Calculated properties

| Crystal | Theory | W-O distance (new bond in the first product) [Å] | W-O Mayer bond order (new bond in the first product) | Hirshfeld charge on the W in the first product [e] | H-F distance (new bond in the second product) [Å] | H-F Mayer bond order (new bond in the second product) |
|---|---|---|---|---|---|---|
| gas-phase reaction of WF<sub>6</sub> with CH<sub>3</sub>CH(CH<sub>3</sub>)OH to form W(CH<sub>3</sub>CH(CH<sub>3</sub>)O)F<sub>5</sub> by proton transfer and HF elimination | ωB97X-D3(BJ) | 1.80 | 1.35 | 0.93 | 0.93 | 0.97 |